We ran r2SCAN+rVV10 on initially unpassivated ruthenium (101̄0) surface with bromine adsorbed to an areal density of 2.2 atoms/nm² (surface unit cell of 0.92 nm²) (remark: its electronic state is in doubt; r2SCAN+rVV10's magnetism here may be an artefact) and found that its average Bader charge, before surface modification, on surface Ru atoms that receive 1 added Br is -0.04 e, its ⟨q_Bader⟩ after modification, surface Ru coordinated by 1 added Br is 0.08 e, its mean Ru–Ru back-bond length before modification, for back bonds that stay intact, surface Ru bonded to 1 of the added Br is 2.627 Å and its mean Ru–Ru back-bond length after modification, intact back bonds of surface Ru bonded to 1 added Br is 2.643 Å. We ran r2SCAN+rVV10 on initially bare GaN(101̄0), after replacing 3.0 N per nm² by 3 Br each (surface unit cell of 0.99 nm²) (remark: a rebuilt layer, which a real surface needn't reach) and found that its pre-modification mean Bader charge, lifted surface Ga bonded to 3 added Br is 1.55 e and its mean Bader charge after the modification, lifted surface Ga bonded to 3 Br of the added atoms is 1.48 e.